Simulation summary

[PBE] NiAgCu2 (P21/m), (010) surface, 5.3 Å film (remark: doubtful: it includes the strain energy of another functional's geometry): surface energy = 1.6 J m-2
[PBEsol] rhombohedral CuZnSe₂ (#160): cell parameter a = 3.891 Å, lattice parameter c = 19.23 Å